## Cu2Sb3 in R-3c, (10-11) surface, 11.2 Å film
DFT-LDA results
density of states within about 0.2 eV of the Fermi level: 0.412 states/eV per atom

## rhombohedral Ca2Mg4Zn (0001) in R-3m, slab thickness = 22.2 Å
DFT (r2SCAN) results
calculated band gap: 0.00 eV

## rhombohedral SbAsP6 in R3
hybrid DFT (HSE06) results
bulk modulus: 39 GPa

## SiAsS in P-1, sheet, 2 layers
rev-vdW-DF2 results
mean electron effective mass: 0.29 electron masses

## monoclinic SrIr5Zn7 in C2, indium incorporated on the zinc sublattice (In_Zn) (next to 5 Ir, 1 Sr and 4 Zn), 1/14 substitution
DFT (r2SCAN) results
substitution energy: 0.20 eV

## orthorhombic Ba2Ir3AgSn4 in C222
hybrid DFT (HSE06) results
density of states within about 0.4 eV of the Fermi level: 0.565 states/eV per atom

## cubic Rh7Co in Fm-3m, silver incorporated on the rhodium sublattice (Ag_Rh) (next to 12 Rh), 1/28 substitution
DFT (r2SCAN) results
remark: not the ground state; doubtful
net spin moment of the cell: 16.75 μB

## rhombohedral Fe3GaAl (10-11) in R-3m, slab thickness = 4.2 Å
DFT (PBEsol) results
density of states within about 0.2 eV of the Fermi level: 0.892 states/eV per atom
spin polarisation near the Fermi level: -38.98 %
largest spin moment on one atom: 2.166 μB

## B2 PdAl in Pm-3m, Pt substituting for Pd, 1 in 16
MACE-MPA-0 (machine-learned potential) results
substitution energy: -0.23 eV

## orthorhombic CsHg2GaTe4 (001) in I222, slab thickness = 9.4 Å
rMS-RPBEl results
electron affinity: 3.39 eV

## hexagonal Ca5Ir3O12 in P-62m, strontium incorporated on the calcium sublattice (Sr_Ca) (6-fold site), 1/10 substitution
mBEEF results
density of states within about 0.4 eV of the Fermi level: 0.511 states/eV per atom

## orthorhombic CsNaC2 in Pbcm, nitrogen incorporated on the carbon sublattice (N_C) (5-fold site), 1/16 substitution
DFT (PBEsol) results
remark: doubtful: the cell isn't fully relaxed
calculated widest gap near the Fermi level: 2.797 eV
calculated gap between filled and empty levels: 0.000 eV

## monoclinic Ag2CdGeSe3Te in Cm
hybrid DFT (HSE06) results
calculated widest gap near the Fermi level: 0.768 eV
calculated gap between filled and empty levels: 0.768 eV

## MAX-phase niobium gallium carbide, silicon incorporated on the carbon sublattice (Si_C), 1/8 substitution
r2SCAN+D3(BJ) results
substitution energy: 3.35 eV

## PdBr3 in C2/m, sheet, 2 layers
r2SCAN+D3(BJ) results
remark: doubtful: the cells may differ in a second way, such as a distortion that only some of them made, so their differences needn't come from the stated change
cleavage energy: 0.27 J/m²

## PtAu4 in I4/m
r2SCAN+SOC results
remark: doubtful: it includes the strain energy of another functional's geometry
formation energy: 0.02 eV per atom

## rhombohedral PbAl2ZrO6 in R3, neutral zirconium-on-aluminum antisite (Zr_Al) (site 1 of 2), 70-atom simulation cell, with respect to the elemental phases
DFT (r2SCAN) results
formation energy: 0.83 eV

## L10 VIr in P4/mmm, tin incorporated on the iridium sublattice (Sn_Ir), 1/16 substitution
BEEF-vdW results
remark: doubtful: it includes the strain energy of another functional's geometry
substitution energy: 0.98 eV

## Ga5PAs3Sb in Imm2, (010) surface, 6.1 Å film
hybrid DFT (HSE06) results
calculated smallest direct gap: 1.070 eV

## Mg3V2O8 in R-3m, Ti substituting for V, 1 in 4
DFT (PBEsol) results
substitution energy: 0.94 eV

## chalcopyrite silver aluminum sulfide, neutral aluminum vacancy (V_Al), 40-atom simulation cell, with respect to the elemental phases
DFT (r2SCAN) results
formation energy: 6.43 eV

## orthorhombic Pt2NiCu5 in Pbam, neutral nickel-on-copper antisite (Ni_Cu) (site 3 of 3), 32-atom simulation cell, with respect to the elemental phases
DFT (PBEsol) results
formation energy: 0.19 eV

## tetragonal potassium manganese fluoride in I4/mcm
DFT (r2SCAN) results
lattice constant a: 5.873 Å
lattice constant c: 8.396 Å
expt.: a = 5.885, c = 8.376 Å (tetragonal, below Tc1, 95 K)

## C15 Laves phase TaV2, titanium incorporated on the vanadium sublattice (Ti_V), 1/16 substitution
PET-OMat-S (machine-learned potential) results
substitution energy: 0.50 eV

## monoclinic Bi2Sb4SeTe8 in Cm, two-dimensional (2D) nanosheet, 1-layer-thick film
PBEsol+D3 results
remark: doubtful
electron affinity: 4.30 eV

## Sc7Co2S2 in Imm2
r2SCAN+rVV10 results
density of states within about 0.4 eV of the Fermi level: 0.725 states/eV per atom

## tetragonal ZrPd7As2 in I4/mmm
r2SCAN+D3(BJ)-ATM results
calculated band gap: 0.00 eV

## orthorhombic Ti3InN in Cmmm, sulfur incorporated on the nitrogen sublattice (S_N), 1/6 substitution
WC results
density of states within about 0.4 eV of the Fermi level: 0.710 states/eV per atom

## CaCo2Si2N in I4/mmm
DFT (PBEsol) results
elastic constant C33: 333.5 GPa
elastic constant C44: 62.07 GPa
Poisson's ratio (Hill average): 0.335
longitudinal speed of sound in a polycrystal: 7.029 km/s
transverse speed of sound in a polycrystal: 3.505 km/s
elastic Debye temperature: 493.2 K

## orthorhombic Cr16Si2Al9 in Imm2, middle one of the dopant pairs
DFT-LDA results
remark: doubtful: it includes the strain energy of another functional's geometry
interaction energy of the pair (negative for attraction): -0.170 eV

## omega-phase titanium
rev-vdW-DF2 results
density of states within about 0.4 eV of the Fermi level: 1.228 states/eV per atom

## AcOBr in P4/nmm
DFT (PBEsol) results
mean electronic relative permittivity: 4.564
long-wavelength refractive index (mean over directions): 2.136
birefringence (extraordinary less ordinary index): -0.029